Simulation summary

| Crystal | Space group | Case | Method | Remark | ¹⁷O isotropic hyperfine coupling constant [MHz] | ¹⁷O axial hyperfine parameter b with A∥ = a + 2b [MHz] | ¹⁷O C_Q [MHz] | Asymmetry parameter of the electric-field-gradient (EFG) tensor | N↑ − N↓ in the atom's Voronoi cell [electrons] | s-orbital spin population in the atom's PAW sphere [electrons] |
|---|---|---|---|---|---|---|---|---|---|---|
| alpha-quartz SiO2 | - | iron substituting for silicon, charge -2, spin 2, about C2 symmetry, nucleus: O with 1 Si at 1.56 Å and 1 Fe at 1.95 Å, 1.95 Å from the atom with the most spin, mean of 2 alike | HSE06 | - | -9.28 | -1.29 | -2.59 | 0.79 | 0.062 | 0.004 |
| monoclinic HfO2 | P2_1/c | cobalt substituting for hafnium, charge 0, spin 5/2, about C1 symmetry, nucleus: O with 1 Co at 2.11 Å and 3 Hf at 2.14 to 2.26 Å, 2.11 Å from the atom with the most spin | HSE06 | a lower, rearranged state exists | -8.68 | -3.27 | -1.54 | 0.45 | 0.109 | 0.006 |